Simulation summary

Compound  Symmetry  System  Theory  Remark  Defect formation energy [eV]
NiAsO2  P1  V_{Ni}^× (next to 3 As and 2 O), 32-atom cell, chemical potentials of the pure elements  GGA-PBEsol  not the ground state; doubtful  0.24